DFT results

hcp lead in P6₃/mmc, (0001) surface, slab thickness = 17.5 Å / PET-OMat-S (machine-learned potential) / γ_surf: 0.2 J m-2 [lab value: Pb (Fm-3m): mean surface energy = 0.56 J/m² (generally measured just below the melting point)]
ScGaY2N4 in Pm / DFT-LDA / direction-averaged hole mass mh (harmonic mean): 0.915 m₀
YAlN2 in P3m1, (11-20) surface, 6.9 Å film / GGA-PBEsol / valence band maximum below the vacuum level: 3.6 eV
PtCu in P-6m2, (11-20) surface, 4.1 Å film / PET-MAD-S 1.6 (machine-learned potential) / γ_surf: 2.1 J m-2
Li₃AgMg₂C₄O₁₂ in P1 / GGA-PBE (remark: doubtful: it includes the strain energy of another functional's geometry) / E_form: -1.8 eV atom⁻¹
NaCl-type indium monotelluride, Te_In⁰ center, supercell size: 32 atoms / GGA-PBEsol / D(E) averaged from about 0.4 eV below to about 0.4 eV above EF: 0.422 states/eV per atom
MgCu in P4mm / r²SCAN (remark: doubtful) / D(E) averaged from about 0.2 eV below to about 0.2 eV above EF: 0.313 states/eV per atom
NiGaS2BrCl, sheet / r²SCAN / E_form: -0.7 eV atom⁻¹